beta-gallium nitride by PBEsol+D3(BJ) → calculated E_gap 1.85 eV; vs experimental value: band gap = 3.3 eV (zincblende, 0 K, direct)
hexagonal Mg2Ag3In3 (space group P-6m2, #187), -2.4% (0001) biaxial strain by DFT (PBE) → cell volume per atom 20.4 Å³/atom
cubic perovskite lead titanate by DFT (r2SCAN) → direction-averaged hole mass mh (harmonic mean) 0.449 m_0
rhombohedral Pb3Si3N8 (space group R3, #146) by HSE06@PBE → calculated E_gap 1.30 eV